When the oxidation of the Si-Si bond in the silicon cluster model Si(SiH₃)₂(OH)-SiH₃ by H₂O₂ in aqueous solution (4 further explicit waters, etchant at 1 mol/L, multistep oxidation) is calculated with ωB97M-V/SMD//B3LYP-D4 (remark: this method missed its lab check), the complexation free energy at 25 °C (reactant complex minus separated reactants) is 19.9 kJ mol⁻¹, the G(adduct intermediate) − G(separated reactants) at 25 °C is 77.9 kJ mol⁻¹, the G(TS2) − G(separated reactants) for Si–O bond making, Si–Si and O–O bond breaking and H transfer at 25 °C is 92.0 kJ mol⁻¹ and the Gibbs free energy of the product complex relative to the separated reactants at 25 °C is -499.7 kJ mol⁻¹.
We ran ωB97M-V/C-PCM//B3LYP-D4 on the aqueous WO₂(OH)-OWO₂OH + H₃PO₄ reaction (W–O cleavage, WO₃ cluster model) (1 further explicit water, etchant at 1 mol/L, a path on which the metal first binds the new group) (remark: this method missed its lab check; includes the metal's uptake of water; the metal may hold too few waters; forms with a further bridge, which can be much lower, were left out) and found that its complexation free energy at 25 °C (reactant complex minus separated reactants) is -15.7 kJ mol⁻¹, its Gibbs energy of activation Δ‡G for TS1 measured from the isolated reactants (formation of the W-O bond, 25 °C) is -31.9 kJ mol⁻¹, its free energy of intermediate 1 (bond not yet cleaved, new ligand other than water bound to the metal) at 25 °C with respect to the separated reactants is -42.2 kJ mol⁻¹, its ΔG‡(TS2) with respect to the separated reactants for W–O bond formation at 25 °C is -43.5 kJ mol⁻¹, its ΔG(separated reactants → Int2) at 25 °C, with the bond still intact and a new ligand other than water on the metal is -51.8 kJ mol⁻¹ and its TS3 free energy vs. free reactants (W-O bond rupture, 25 °C) is -24.0 kJ mol⁻¹.